First-principles data

methylated amorphous SiO$_2$ with 2.8 Si-CH$_3$/nm² and 1.4 OH/nm² (model of SiOCH), reaction toluidine → C7H8N* + H* (by N-H scission, opening one of the surface's Si-O bonds; toluidine = p-toluidine), surface cell area 1.45 nm², p = 10 Pa by transition-state theory on r2SCAN+rVV10 (remark: this method missed its lab check on sticking probabilities; one patch of a glass that a learned potential made; the slab may have a lower form; with estimated vibrations) → log10 of the first-order pre-exponential factor for reaction of the adsorbed species in s⁻¹ at 250 °C 12.0, log10 of the first-order rate constant for reaction of the adsorbed species, in s⁻¹, at 250 °C -5.3
bare TiN(100), reaction Mo(NtBu)2(NMe2)2 → Mo(NtBu)2(NMe2)* + NMe2* (Mo(NtBu)2(NMe2)2 = bis(tert-butylimido)bis(dimethylamido)molybdenum) at a full inhibitor layer of aniline (bound by aniline → C6H6N* + ½ H2; 4.5 per nm²), less one molecule per cell,, 1.78 nm² cell, gas at 10 Pa by transition-state theory on r2SCAN+rVV10 (remark: not checked against measurements; a higher saddle may lie on the way; from a constrained structure, not a true saddle; the inhibitors move aside, over an unknown barrier; with estimated vibrations) → log10 of the first-order pre-exponential factor for reaction of the adsorbed species in s⁻¹ at 250 °C 8.6, log10 of the first-order rate constant for reaction of the adsorbed species, in s⁻¹, at 250 °C -19.1
bare ruthenium(0001), reaction [C2H3O2]* + Ru(tmm)(CO)3 → [C2H3O2]Ru(tmm)(CO)2* + CO (Ru(tmm)(CO)3 = tricarbonyl(trimethylenemethane)ruthenium) at a full inhibitor layer of acetic acid (bound by AcOH → C2H3O2* + ½ H2; 7.6 per nm²), less one molecule per cell,, surface cell area 1.57 nm², p = 10 Pa by transition-state theory on r2SCAN+rVV10 (remark: not checked against measurements; an unconfirmed saddle; with estimated vibrations) → log10 of the first-order pre-exponential factor for reaction of the adsorbed species in s⁻¹ at 250 °C 12.5, log10 of the first-order rate constant for reaction of the adsorbed species, in s⁻¹, at 250 °C -10.3
bare tungsten(110), reaction Mo(NMe2)4 → Mo(NMe2)3* + NMe2* (Mo(NMe2)4 = tetrakis(dimethylamido)molybdenum) at a full inhibitor layer of bis(dimethylamino)dimethylsilane (bound by SiMe2(NMe2)2 → SiC4H12N* + C2H6N*; 1.3 per nm²), surface cell area 1.48 nm², p = 10 Pa by transition-state theory on r2SCAN+rVV10 (remark: not checked against measurements; the inhibitors move aside, over an unknown barrier; with estimated vibrations) → log10 of the first-order pre-exponential factor for reaction of the adsorbed species in s⁻¹ at 250 °C 8.6, log10 of the first-order rate constant for reaction of the adsorbed species, in s⁻¹, at 250 °C -13.5
amorphous Si$_3$N$_4$ with 4.3 NH$_2$ and 4.3 NH per 100 Å² of surface, reaction N-H* + Ru(cymene)(chd) → N-Ru(chd)(cymene·H)* (Ru(cymene)(chd) = (1,3-cyclohexadiene)(p-cymene)ruthenium), surface cell area 1.16 nm², p = 10 Pa by transition-state theory on r2SCAN+rVV10 (remark: this method missed its lab check on sticking probabilities; a lower path may exist; crowded by its periodic images; its edge-sharing tetrahedra may be unusually reactive; one patch of a glass that a learned potential made; the saddle may be that of another motion; the slab has a lower form; with estimated vibrations) → log10 of the first-order pre-exponential factor for reaction of the adsorbed species in s⁻¹ at 250 °C 13.6, log10 of the first-order rate constant for reaction of the adsorbed species, in s⁻¹, at 250 °C -2.8
a-HfO$_2$ with a surface OH coverage of 6.7 per nm², reaction [C5HF6O2]* + HfCp(NMe2)3 → NMe2* + [C5HF6O2]Hf(C5H5)(NMe2)2* (HfCp(NMe2)3 = (cyclopentadienyl)tris(dimethylamido)hafnium) at a full inhibitor layer of hexafluoroacetylacetone (enol) (bound by Hhfac + OH* → C5HO2F6* + H2O; 2.5 per nm²), less one molecule per cell,, surface cell area 1.19 nm², p = 10 Pa by transition-state theory on r2SCAN+rVV10 (remark: not checked against measurements; from a constrained structure, not a true saddle; one patch of a glass that a learned potential made; the reference layer relaxed to a lower form; with estimated vibrations) → log10 of the first-order pre-exponential factor for reaction of the adsorbed species in s⁻¹ at 250 °C 8.1, log10 of the first-order rate constant for reaction of the adsorbed species, in s⁻¹, at 250 °C -10.7
a-Al$_2$O$_3$ with a surface OH coverage of 7.2 per nm², reaction AlMe3 → AlMe2* + Me* (AlMe3 = trimethylaluminium) at a full inhibitor layer of aniline (bound by aniline + OH* → C6H6N* + H2O; 4.5 per nm²), less one molecule per cell,, surface cell area 1.11 nm², p = 10 Pa by transition-state theory on r2SCAN+rVV10 (remark: not checked against measurements; one patch of a glass that a learned potential made; the slab has a lower form; with estimated vibrations) → log10 of the first-order pre-exponential factor for reaction of the adsorbed species in s⁻¹ at 250 °C 8.5, log10 of the first-order rate constant for reaction of the adsorbed species, in s⁻¹, at 250 °C 3.7